MoSn15Ge31Si16As (P1) | r²SCAN | formation energy from the elements: 0.1 eV per atom
GdGa15As16 (I-43m, cubic) | r²SCAN | K_0: 69 GPa
NaCaMgZrCo3Si3 (P4mm, tetragonal) | r²SCAN+rVV10 | K_0: 46 GPa
Fe4Ir3Al (Immm, orthorhombic) | r²SCAN | atomic volume: 13 Å^3/atom